Formula; Symmetry; Method; Remark; Magnetic moment per atom [μB/atom]
Bi2Pd3S2; C2/m, monoclinic; r²SCAN+rVV10; -; 0.0
Os2Ge3; P-4c2; r²SCAN+rVV10; -; 0.0
NbCo6Al5; Cmmm; DFT (r2SCAN); -; 0.0
GdTlNa2Cl6; P2_1, monoclinic; DFT (r2SCAN); the magnetic order is undecided; 0.7
ZnGeAsP; I2_12_12_1, orthorhombic; r²SCAN+rVV10; -; 0.0
Ti8C2N; C2/m, monoclinic; DFT (r2SCAN); -; 0.0
Bi8OsSb3S16Br4; C2/m; r²SCAN+rVV10; -; 0.0
CaMg8Be7Te16; I-4; HSEsol; -; 0.0
AgPt5As; P4/mmm, tetragonal; DFT (r2SCAN); -; 0.0
antifluorite Rb2O; -; DFT (r2SCAN); -; 0.0
Al3Co3Si; R-3m, rhombohedral; DFT (r2SCAN); -; 0.2
MgBaLi3; Cmcm, orthorhombic; r²SCAN+rVV10; -; 0.0